We ran ωB97M-V//ωB97X-D3(BJ) on gaseous RuBr(CO)2 (name: bromodicarbonylruthenium) and found that its energy change of the cation on relaxation from the neutral geometry is -0.76 eV and its ΔE_relax (anion, neutral geometry → anion geometry) is -0.18 eV.
When gaseous TiHCl (name: chlorohydridotitanium) is calculated with ωB97M-V//ωB97X-D3(BJ), the energy change of the cation on relaxation from the neutral geometry is -0.31 eV.
When gaseous Zr(MeCp)Me(OMe) (name: methoxo(methyl)(methylcyclopentadienyl)zirconium) is calculated with ωB97M-V//ωB97X-D3(BJ), the energy change of the cation on relaxation from the neutral geometry is -0.18 eV and the ΔE_relax (anion, neutral geometry → anion geometry) is -0.03 eV.
When gaseous MoMe6 (name: hexamethylmolybdenum) is calculated with ωB97M-V//ωB97X-D3(BJ), the energy change on geometry relaxation after vertical ionization of the neutral (cation breaks into loosely associated fragments) is -3.30 eV and the ΔE_relax (anion, neutral geometry → anion geometry) is -0.65 eV.
When gaseous OsF6 (name: osmium hexafluoride) is calculated with ωB97M-V//ωB97X-D3(BJ), the energy change of the cation on relaxation from the neutral geometry is -0.29 eV and the ΔE_relax (anion, neutral geometry → anion geometry) is -0.33 eV.
When gaseous Te(SiMe3)2 (name: bis(trimethylsilyl)tellurium) is calculated with ωB97M-V//ωB97X-D3(BJ), the energy change of the cation on relaxation from the neutral geometry is -0.34 eV.
We ran ωB97M-V//ωB97X-D3(BJ) on gaseous Zr(OtBu) (name: (tert-butoxo)zirconium) and found that its energy change of the cation on relaxation from the neutral geometry is -0.07 eV and its ΔE_relax (anion, neutral geometry → anion geometry) is -0.12 eV.
We ran ωB97M-V//ωB97X-D3(BJ) on gaseous [GaF3]2 (name: gallium trifluoride dimer) and found that its energy change of the cation on relaxation from the neutral geometry is -1.68 eV and its energy of the rearranged anion minimum relative to the vertically formed anion is -1.40 eV.
We ran ωB97M-V//ωB97X-D3(BJ) on gaseous PH2(CF3) (name: (trifluoromethyl)phosphine) and found that its energy change of the cation on relaxation from the neutral geometry is -0.79 eV.
We ran ωB97M-V//ωB97X-D3(BJ) on gaseous PFBr (name: bromofluorophosphorus) and found that its energy change of the cation on relaxation from the neutral geometry is -0.22 eV and its ΔE_relax (anion, neutral geometry → anion geometry) is -0.23 eV.
We ran ωB97M-V//ωB97X-D3(BJ) on gaseous AlMe2(SiH3) (name: dimethyl(silyl)aluminium) and found that its energy change of the cation on relaxation from the neutral geometry is -0.81 eV.
We ran ωB97M-V//ωB97X-D3(BJ) on gaseous Mn(allyl)2 (name: bis(allyl)manganese) (remark: a ground state's spin is unsure) and found that its ΔE_relax (cation, neutral geometry → rearranged cation geometry) is -0.49 eV.
We ran ωB97M-V//ωB97X-D3(BJ) on gaseous PH2(SMe) (name: (methanethiolato)phosphine) and found that its energy change of the cation on relaxation from the neutral geometry is -0.60 eV.
When gaseous ZnMe(NHMe) (name: methyl(methylamido)zinc) is calculated with ωB97M-V//ωB97X-D3(BJ), the energy change of the cation on relaxation from the neutral geometry is -0.19 eV.
We ran ωB97M-V//ωB97X-D3(BJ) on gaseous In(tBu)2 (name: bis(tert-butyl)indium) and found that its energy change of the cation on relaxation from the neutral geometry is -0.80 eV and its ΔE_relax (anion, neutral geometry → anion geometry) is -0.35 eV.
We ran ωB97M-V//ωB97X-D3(BJ) on gaseous C(OH) (name: hydroxocarbon) and found that its energy change of the cation on relaxation from the neutral geometry is -0.58 eV.